DFT results

tetragonal CrVTa₈C₈ [P4/m, No. 83] / r²SCAN (remark: doubtful: the cells may be in different spin or electronic states, so their differences needn't come from the stated change) / ΔH_mix relative to Ta₄CrC₄ (I4/m) and Ta₄VC₄ (I4/m) -24.87 meV per atom